DFT results

## potassium erbium iridium sulfide K3Er2IrS6 in C2/m
DFT-r2SCAN results
average volume per atom: 23.4 A^3/atom

## intermetallic Zr2FeAl3 in R-3m
DFT-r2SCAN results
root mean square Fermi velocity: 3.29 10⁵ m/s
Drude plasma frequency for E ∥ a: 3.16 eV
ω_p,b: 3.16 eV
plasma frequency along the c axis: 4.22 eV

## Ca2WTeO8 in P2/c, neutral O vacancy, O-rich
DFT-r2SCAN results
defect formation energy: 1.21 eV

## Sc3HfP4 in Cmmm, (201) surface
DFT-r2SCAN results
E_surf: 0.84 J/m²

## titanium sulfide Ti3S4 in P63/m
DFT-r2SCAN results
calculated density: 3.40 g/cm^3
formation energy with respect to competing phases: -19 meV atom⁻¹
cohesion energy: 5.36 eV atom⁻¹
density of states at the Fermi level: 0.27 per eV per atom
experiment: Ti3S4 (R-3m): density 3.82 g/cm³ (X-ray density, X-ray powder diffraction)

## Ba1 Bi1 O6 Sc1 Sr1 in I-4
DFT-HSE06 results
calculated direct gap E_g^dir: 3.52 eV

## As1 Bi1 O6 Sb2 in P-1
DFT-r2SCAN results
B_0: 19 GPa

## calcium pyroarsenate in P41212
DFT-r2SCAN results
formation energy from the elements: -2.27 eV atom⁻¹

## niobium aluminum carbide Nb12Al3C8 in P63/mcm
DFT-r2SCAN results
average volume per atom: 13.4 A^3/atom

## Ga2 O8 Sb1 Ta1 in P2/c
DFT-r2SCAN results
average volume per atom: 11.8 A^3/atom

## intermetallic TaW2Mo in Fm-3m, (211) facet
DFT-r2SCAN results
E_surf: 3.51 J/m²

## aluminum titanium nitride Al2Ti5N3 in R-3m
DFT-r2SCAN results
total magnetic moment per atom: 0.00 μ_B/atom

## barium niobium oxide Ba4Nb12O19 in I4/mmm
DFT-r2SCAN results
formation energy from the elements: -2.68 eV atom⁻¹

## magnesium zinc oxide Mg3Zn2O5 in R-3m
the study of doping limits (r2SCAN, against HSE06's band edges) results
p-type Fermi-level pinning energy above the valence-band maximum: 0.56 eV
n-type Fermi-level limit below E_C: 0.82 eV

## titanium iron cobalt silicide TiFe3Co8Si4 in Pm-3m
DFT-r2SCAN results
total magnetic moment per atom: 1.25 μ_B/atom

## intermetallic BaZr2Ir3Al3 in P4/nmm, (001) facet
DFT-r2SCAN results
E_surf: 0.17 J/m²

## rubidium potassium silicide RbKSi2 in P-42c
DFT-HSE06 results
calculated band gap: 1.84 eV

## BaBeSiO2F4 in P-1
DFT-r2SCAN results
total magnetic moment per atom: 0.00 μ_B/atom

## strontium magnesium zirconium oxide Sr3MgZrO6 in R-3c
DFT-r2SCAN results
calculated band gap: 4.60 eV

## intermetallic Sc17Co8Ga7 in Fm-3m
DFT-r2SCAN results
formation energy from the elements: -0.41 eV atom⁻¹

## iron gallium telluride Fe6GaTe2 in Cmcm
DFT-r2SCAN results
formation energy from the elements: 0.04 eV atom⁻¹

## titanium nickel platinum nitride Ti13Ni6Pt12N6 in Pm-3m, (110) facet
DFT-r2SCAN results
E_surf: 2.17 J/m²

## barium ruthenium oxide Ba4RuO6 in I4/mmm
DFT-r2SCAN results
calculated band gap: 0.00 eV

## Ge3 K2 Sr14 Te9 in R3
r2SCAN+rVV10 results
formation energy from the elements: -1.47 eV atom⁻¹

## gallium antimonate in P21212
r2SCAN+rVV10 results
total magnetic moment per atom: 0.00 μ_B/atom

## As1 Ca1 Ir2 Si1 in P4/nmm, (100) facet
DFT-r2SCAN results
work function φ: 4.09 eV

## manganese oxide Mn11O12 in P4/nmm
r2SCAN+U results
B_0: 150 GPa

## Y9Hf10N20 in P-1
DFT-r2SCAN results
shear modulus: 151 GPa
Young's modulus: 364 GPa

## Al1 As4 Li1 Si2 in Pc
the study of doping limits (r2SCAN, against HSE06's band edges) results
p-type Fermi-level pinning energy above the valence-band maximum: 0.42 eV
n-type Fermi-level limit below E_C: 0.59 eV
min(n-type doping limit below CBM, p-type doping limit above VBM): 0.42 eV

## indium monoselenide in I4/mcm
r2SCAN+rVV10 results
average volume per atom: 27.3 A^3/atom

## cerium magnesium zirconium nitride CeMgZr3N6 in R3m
DFT-r2SCAN results
formation energy from the elements: -1.66 eV atom⁻¹

## gallium aluminum nitride Ga2AlN3 in Imm2
a fit to the RPA's screening (on r2SCAN's bands) results
screening parameter μ: 1.41 Å⁻¹